At the r2SCAN meta-GGA level, a single Cu adatom per surface supercell on Al-terminated θ-phase CuAl$_2$(110) (cut with its top layer 1.35 Å above the next (Al) layer, termination variant 1, 163 Å² surface cell) shows an average Al-Cu bonding distance, added atoms to substrate atoms of 2.58 Å.